First-principles data

DFT (r2SCAN) gives the (110) surface plane of monoclinic LaCu₂F₆ [C2/m, monoclinic] (3.7 Å thin film) a specific surface energy of 0.3 J/m².
DFT (LDA) predicts that the (112̄0) surface plane of trigonal In₂Al₂AsSb₃ [P3m1, trigonal] (8.8 Å thin film) (remark: doubtful: it includes the strain energy of another functional's geometry) has a specific surface energy of 0.6 J/m².
HSEsol predicts that the (100) surface of Ag2TeI4 [I4/m] (12.0 Å film) (remark: doubtful: it includes the strain energy of another functional's geometry) has a specific surface energy of 0.2 J/m².
OFR2 gives the (0001) surface plane of trigonal Na₃ScBr₆ [P3̄1c, trigonal] (12.9 Å thin film) (remark: doubtful: it includes the strain energy of another functional's geometry) a specific surface energy of 0.1 J/m².